Calculated properties

At the MACE-MPA-0 (machine-learned potential) level, Li2CdSnTe2Se2 in Fmm2 shows a formation energy per atom of -0.69 eV/atom.
At the HSEsol+SOC level, ZrSc2Ba3O9 in P-3m1, No. 164 (+3% (11-20) biaxial strain) shows a density of states within about 0.4 eV of the Fermi energy of 0.565 states/eV per atom, an energy difference ΔE with respect to the unstrained lattice of 19.15 meV per atom and a mean in-plane stress σ∥ (positive = tensile) of 6.707 GPa.